Calculated properties

| Compound | Space group | System | Functional | Remark | Share of the mode's kinetic energy (on a C 1.40 Å from the defect's C) | Share of the mode's kinetic energy (on a C 1.38 Å from the defect's C) | Share of the mode's kinetic energy (on a nearby C, the highest in share of 3 such) | Share of the mode's kinetic energy (on a C 1.32 Å from the defect's C) | Share of the mode's kinetic energy (on a nearby C, the 2nd highest in share of 3 such) | Share of the mode's kinetic energy (on the defect's C) |
|---|---|---|---|---|---|---|---|---|---|---|
| C | Fd-3m | Ge on C's site next to interstitial C, charge -1, Cs symmetry, local vibrational mode: the 5th highest of 5 found about its light atoms, mostly of atoms other than the defect's C | r2SCAN meta-GGA | the defect has a further local mode, which wasn't calculated | 0.25 | 0.14 | 0.14 | 0.10 | 0.06 | 0.04 |